DFT results

When Cd3Zn5S4Se4 (P3m1) (at 4 GPa) is calculated with r2SCAN, the mean atomic volume is 22.0 Å3/atom.
We ran r2SCAN on BiLiBaTe3 (P21/m, No. 11) and found that its mean distance between the lithium site and the 6 closest atoms is 2.902 angstrom.